Simulation summary

1. CuSnO2 (space group P4mm), on the lattice of CdSnO2: vdW-DF-cx (remark: doubtful: it relaxed to a cell whose proportions differ from the given one's by over 8%) mean density of states in a window of roughly ±0.2 eV centred on EF 0.605 states/eV per atom, avg. Fermi velocity vF 2.492 10⁵ m/s
2. CaHfCd2Sn4 (space group P4/mmm): rev-vdW-DF2 (remark: without LO-TO splitting) highest phonon wavenumber at q = 0 (without LO–TO splitting) 167 cm^-1
3. hexagonal boron nitride, (0001) plane strained biaxially by +2%, remaining dimensions unchanged: LDA (remark: doubtful) harmonic average of the effective mass of holes over crystal directions 0.924 mₑ
4. ordered Sn0.5Ge0.5 (space group Pmma), shear strain of +2.25% between the [100] and [010] directions: PBE+D3(BJ) lowest q = 0 optical phonon frequency ν_opt (minus sign if imaginary) 44.62 cm^-1